DFT (PBEsol) predicts that a substitutional Mo impurity at the In site in In₂Si₂O₇ (space group C2/m) (on 1 of 6 sublattice sites) (remark: doubtful: two programs disagree under PBEsol) has a largest atomic spin magnetic moment of 1.822 μB.

DFT (PBEsol) predicts that a substitutional H impurity at the O site (2-fold site) in β-ZnMoO₄ (on 1 of 16 sublattice sites) (remark: doubtful: two programs disagree under PBEsol) has a largest atomic spin magnetic moment of 0.421 μB.

HSE06 hybrid DFT predicts that a LaMoO₄(010) slab (space group C2/c) (5.7 Å thick film) has a largest atomic spin magnetic moment of 0.507 μB.

DFT (PBEsol) gives NaMnCl₃ (space group R3̄) a largest atomic spin magnetic moment of 4.426 μB.

MS-B86bl gives Cs substituting for Ra in RaO (space group Fm-3m) (1 in 16) a largest atomic spin magnetic moment of 0.108 μB.

TASK gives Be₃Mn₄Si₃O₁₂S (space group P4̄3n) (remark: not the ground state) a largest atomic spin magnetic moment of 4.609 μB.

r²SCAN+rVV10 gives an Al₂MnWO₈(010) slab (space group Cmmm) (9.7 Å thick film) a largest atomic spin magnetic moment of 2.642 μB.

HSEsol predicts that a Gd₂ZrO₅(001) slab (space group Cmcm) (16.3 Å thick film) has a largest atomic spin magnetic moment of 6.911 μB.